We ran r2SCAN on BaSrIn (Pnma) and found that its hyperbolic window width is 0.00 eV and its interband ε2 averaged over 800–2500 nm is 24.
We ran r²SCAN+rVV10 on Rb2Mn2US6 (C2/m) and found that its occupied U 5f band centre relative to EF is -1.33 eV, its S 3p electron count per atom (filled states) is 4.8 and its occupied S 3p band centre relative to EF is -2.91 eV.